Computed values

1. CaGaSn (P63/mmc): DFT-r2SCAN bulk modulus B 47 GPa
2. Sc2CdH2 (I4/mmm): the RPA on the bulk modulus (on r²SCAN's orbitals) RPA bulk modulus 85 GPa
3. SrWN3 (C2/m, no. 12): DFT-HSE06 calculated smallest direct band-gap energy E_g,dir 0.72 eV
4. Zn2SiO5 (Imm2, no. 44): r²SCAN+rVV10 shear elastic modulus 31 GPa, elastic modulus 84 GPa